* 400 °C-annealed InAs with a GaAs content of 47% and beryllium doping of 10^18.8 cm⁻³ (growth conditions: 900 °C, anion share 1, 10^−1 bar hydrogen): VASP (PBEsol) (remark: in holes, at the solubility limit) log10 of the doping limit per cm³ 20.30
* 10^20.7 cm⁻³ Nb-doped WS2 from growth at 1100 °C and anion share 0.7: HSE06 defect energies with mass action (remark: in holes, at the solubility limit) log10 of the doping limit per cm³ 20.60
* arsenic-doped ZnTe with a dopant concentration of 10^18.06 cm⁻³, annealed at 500 °C after growth at 1000 °C, an anion share of 0.48 and a hydrogen partial pressure of 10^−1 bar: HSE (33% exact exchange) defect energies in mass action (remark: in holes, at the solubility limit) log10 of the doping limit per cm³ 19.43
* 400 °C-annealed InAs with a GaAs content of 47% and zinc doping of 10^18.5 cm⁻³ (growth conditions: 850 °C, anion share 0.6, 10^−1 bar hydrogen): VASP (PBEsol) (remark: in holes, at the solubility limit) log10 of the doping limit per cm³ 20.69
* 4H polytype of SiC containing 10^18.8 Al dopant atoms/cm³ after growth at 1950 °C in a 10^−1 bar hydrogen ambient with anion share 0.9: HSE06 defect energies in mass action (remark: hydrogen from H2 or its compound with the anion, whichever gives it the lower chemical potential; in holes, at the solubility limit) log10 of the doping limit per cm³ 18.91
* P/S co-doped ZnTe (P: 10^17 cm⁻³, S: 10^17.5 cm⁻³, growth temperature: 900 °C, anion share: 0.2): HSE (33% exact exchange) defect energies in mass action (remark: in holes, at the solubility limit) log10 of the doping limit per cm³ 19.49
* CuInSe2, doped with 10^18 cm⁻³ Zn, grown at 600 °C with anion share 0.9 and copper share 1: our DFT code (r2SCAN) (remark: in holes, at the solubility limit) log10 of the doping limit per cm³ 21.08
* gallium-doped germanium with a dopant concentration of 10^18.8 cm⁻³, grown at 900 °C under a hydrogen partial pressure of 10^−2.5 bar: VASP (PBEsol) (remark: in holes, at the solubility limit) log10 of the doping limit per cm³ 20.96
* 10^18.9 cm⁻³ Na-doped SnSe from growth at 400 °C and anion share 1: HSE (33% exact exchange) defect energies in mass action (remark: in holes, at the solubility limit) log10 of the doping limit per cm³ 19.25
* beryllium-doped c-BN with a doping level of 10^18.7 cm⁻³, grown in 10^−3.5 bar of hydrogen at 1700 °C (anion share 1) and post-annealed at 575 °C: HSE06 (33% exact exchange in cubic BN) defect energies in mass action (remark: hydrogen from H2 or its compound with the anion, whichever gives it the lower chemical potential; in holes, at the solubility limit) log10 of the doping limit per cm³ 17.36
* GaAs–GaSb mixed crystal with 45% GaSb and Be impurities at a density of 10^19.62 cm⁻³ (growth conditions: 700 °C, anion share 0.59): HSE (33% exact exchange) defect energies in mass action (remark: in holes, at the solubility limit) log10 of the doping limit per cm³ 19.89
* crystal of silicon grown at 900 °C with gallium impurities at a density of 10^19.9 cm⁻³: VASP (PBEsol) (remark: in holes, at the solubility limit) log10 of the doping limit per cm³ 19.88
* zinc-doped AlSb with a dopant concentration of 10^18.8 cm⁻³, annealed at 400 °C after growth at 800 °C, an anion share of 0.9 and a hydrogen partial pressure of 10^−1 bar: VASP (PBEsol with hybrid band edges) (remark: in holes, at the solubility limit) log10 of the doping limit per cm³ 19.93
* GaSb–GaAs mixed crystal with 20% GaAs and Zn impurities at a density of 10^19.7 cm⁻³ (growth conditions: 700 °C, anion share 0.42): HSE (33% exact exchange) defect energies in mass action (remark: in holes, at the solubility limit) log10 of the doping limit per cm³ 20.36
* SnS, doped with 10^19.5 cm⁻³ Na, grown at 700 °C with anion share 0.85: VASP (PBEsol with hybrid band edges) (remark: in holes, at the solubility limit) log10 of the doping limit per cm³ 20.52
* 10^17.5 cm⁻³ Zn-doped GaSe from growth at 700 °C and anion share 1: VASP (PBEsol) (remark: in holes, at the solubility limit) log10 of the doping limit per cm³ 17.69